Computed values

GaMe3 adsorbed on bare Ge(100), with buckled dimers (p(2×2)), undissociated, 0.78 molecules/nm²
functional: r²SCAN+rVV10
remark: distant slab atoms move, so it may depend on the cell's size; at best metastable, as a reacted form is lower in r2SCAN+rVV10
shortest bond from adsorbate Ga to surface Ge: 2.67 Å
largest change in Ga-C bond length on adsorption: 0.031 Å